## intermetallic BiPd (No. 14)
revPBE results
remark: doubtful: it includes the strain energy of another functional's geometry
E − E(Cmc21): -3.39 meV/atom

## tin monoxide (No. 216)
vdW-DF results
E − E(Cmc21): 287.3 meV/atom